Simulation summary

orthorhombic CdPb2ZnO4 (Imm2), at 2.5 GPa
functional: HSEsol
calculated electronic band gap: 2.26 eV

CaLaAgSe3 (P21/m)
functional: PBEsol
average volume per atom: 26.0 Å³ per atom